Computed values

Q: What does r2SCAN give for an Ir dopant on a Co site (Ir$_{Co}$) (site 2 of 8) in Co$_{4}$Pd$_{3}$ (space group P3m1) (with 12.5% iridium)?
A: The density of states within about 0.4 eV of the Fermi level is 0.891 states/eV per atom, the spin polarisation near the Fermi level is -62.63 %, the net spin moment of the cell is 16.77 μB and the largest spin moment on one atom is 2.249 μB.

Task: estimate the HSE12 result for Mg$_{3}$PtPd$_{2}$Zn$_{3}$ (space group P-62m).
Answer: density of states within about 0.4 eV of the Fermi level 0.270 states/eV per atom

Task: estimate the r²SCAN+SOC result for a Ta dopant on a Ba site (Ta$_{Ba}$) in trigonal BaSi$_{2}$ (site fraction 1/9).
Answer: density of states within about 0.4 eV of the Fermi level 0.398 states/eV per atom

Task: estimate the PBEsol result for SrGa$_{2}$Al (space group Pnma).
Answer: density of states within about 0.4 eV of the Fermi level 0.330 states/eV per atom

Task: estimate the GFN1-xTB (tight binding) result for Ti3NbS8 (space group P-3m1) (remark: doubtful: it relaxed to a cell whose proportions differ from the given one's by over 8%).
Answer: density of states within about 0.4 eV of the Fermi level 1.277 states/eV per atom, shear modulus (Hill average) 13.19 GPa, Young's modulus (Hill average) 35.98 GPa, elastic constant C11 97.04 GPa, elastic constant C12 19.95 GPa and elastic constant C13 20.14 GPa

Task: estimate the rVV10 result for a Ga dopant on an Al site (Ga$_{Al}$) in Cr3Si-type Nb$_{3}$Al (with 12.5% gallium) (remark: doubtful: the cells may differ in a second way, such as a distortion that only some of them made, so their differences needn't come from the stated change).
Answer: density of states within about 0.4 eV of the Fermi level 1.259 states/eV per atom

Task: estimate the r2SCAN result for Cu substituting for Ag (site 2 of 2) in CrAu12Ag3 (space group P4/mmm) (1 in 6).
Answer: density of states within about 0.4 eV of the Fermi level 0.316 states/eV per atom, spin polarisation near the Fermi level 5.31 %, net spin moment of the cell 8.875 μB and largest spin moment on one atom 4.000 μB

Q: What does r²SCAN+rVV10 give for the neutral Mn vacancy (V$_{Mn}$) in MnCo$_{2}$Sn (space group P4/mmm) (32-atom simulation cell)?
A: The density of states within about 0.4 eV of the Fermi level is 0.769 states/eV per atom, the spin polarisation near the Fermi level is -29.63 %, the net spin moment of the cell is 40.81 μB and the largest spin moment on one atom is 3.582 μB.

Task: estimate the r2SCAN result for Nb substituting for Ta (next to 3 S and 3 Se) in Hf2Ta2SSe7 (space group P3m1) (1 in 6).
Answer: density of states within about 0.4 eV of the Fermi level 0.348 states/eV per atom

Q: What does HISS give for Ir substituting for Ru in RuNiCu (space group P3m1) (1 in 9)?
A: The density of states within about 0.4 eV of the Fermi level is 0.626 states/eV per atom.

Task: estimate the r²SCAN-L result for BaSr$_{2}$AlO (space group P4/mmm).
Answer: density of states within about 0.4 eV of the Fermi level 0.700 states/eV per atom

Q: What does r2SCAN give for a Fe dopant on a Ru site (Fe$_{Ru}$) in MoRu$_{2}$Ni (space group P4/mmm) (site fraction 1/16)?
A: The density of states within about 0.4 eV of the Fermi level is 0.736 states/eV per atom, the spin polarisation near the Fermi level is 0.50 %, the net spin moment of the cell is 2.632 μB and the largest spin moment on one atom is 2.777 μB.

Q: What does r2SCAN give for Fe substituting for V in VMoPtNi (space group Pmmm) (1 in 8)?
A: The density of states within about 0.4 eV of the Fermi level is 0.788 states/eV per atom, the spin polarisation near the Fermi level is 3.75 %, the net spin moment of the cell is 5.456 μB and the largest spin moment on one atom is 3.019 μB.

Q: What does PBEsol give for a P dopant on a C site (P$_{C}$) (site 4 of 5) in NbWSi$_{3}$C$_{5}$ (space group P3m1) (site fraction 1/20)?
A: The density of states within about 0.4 eV of the Fermi level is 0.346 states/eV per atom.

Q: What does r2SCAN give for a neutral Au-on-La antisite defect (Au$_{La}$) in La$_{2}$Au$_{3}$Zn$_{6}$ (space group P31m) (33-atom simulation cell)?
A: The density of states within about 0.4 eV of the Fermi level is 0.487 states/eV per atom.

Task: estimate the HSE03 result for a neutral Mg-on-Sc antisite in MgScAu2 (space group P63/mmc) (32-atom cell).
Answer: density of states within about 0.4 eV of the Fermi level 0.459 states/eV per atom